DFT results

Crystal; System; Method; Remark; Bond dissociation energy D_0 [eV]
dissociation of TaCl2I into TaClI and Cl in the gas phase; -; ωB97M-V//ωB97X-D3(BJ); "not checked against measurements; a ground state's spin is unsure"; 4.87
gas-phase dissociation TaF5(thf) → TaF4(thf) + F; thf: tetrahydrofuran; PBE0-D3(BJ)//ωB97X-D3(BJ); not checked against measurements; 6.20
the gas-phase dissociation Te(SiH3) → Te + SiH3; -; PBE0-D3(BJ)//ωB97X-D3(BJ); not checked against measurements; 2.69
the gas-phase dissociation NbO2(OH) → NbO2 + OH; -; CCSD(T)//ωB97X-D3(BJ); "not checked against measurements; some of this molecule's thresholds have a large triples correction"; 4.91
the gas-phase dissociation AlBr2I → AlBr2 + I; -; B2GP-PLYP-D3(BJ)//ωB97X-D3(BJ); not checked against measurements; 3.38
gas-phase dissociation NbCl4(SMe) → NbCl3(SMe) + Cl; -; r²SCAN-D4//ωB97X-D3(BJ); not checked against measurements; 3.11
gas-phase dissociation SnMe(OMe) → SnMe + OCH3; -; CCSD(T)//ωB97X-D3(BJ); not checked against measurements; 3.45
dissociation of ReO2H into ReO2 and H in the gas phase; -; B2GP-PLYP-D3(BJ)//ωB97X-D3(BJ); "not checked against measurements; a ground state's spin is unsure"; 3.26
gas-phase dissociation PH2(SiMe3) → PH(SiMe3) + H; -; r²SCAN-D4//ωB97X-D3(BJ); not checked against measurements; 3.35
unimolecular gas-phase decomposition of SiH3OO to O2 + SiH3; parent molecule: silylperoxyl radical; B2GP-PLYP-D3(BJ)//ωB97X-D3(BJ); not checked against measurements; 1.97
gas-phase dissociation Si(O)Me → SiMe + O; -; ωB97M-V//ωB97X-D3(BJ); not checked against measurements; 6.08
the gas-phase dissociation MoCp(CO)3 → Mo(CO)3 + Cp; -; ωB97M-V//ωB97X-D3(BJ); not checked against measurements; 4.05
gas-phase dissociation Sn(O)Me2 → Sn(O)Me + CH3; -; CCSD(T)//ωB97X-D3(BJ); not checked against measurements; 2.43
dissociation of FeI2(CO)3 into FeI(CO)3 and I in the gas phase; -; r²SCAN-D4//ωB97X-D3(BJ); "not checked against measurements; a ground state's spin is unsure"; 1.35
dissociation of ScH2(NH2) into ScH(NH2) and H in the gas phase; -; CCSD(T)//ωB97X-D3(BJ); not checked against measurements; 3.20
unimolecular gas-phase decomposition of InH(OH)2 to InH(OH) + OH; -; ωB97M-V//ωB97X-D3(BJ); not checked against measurements; 3.75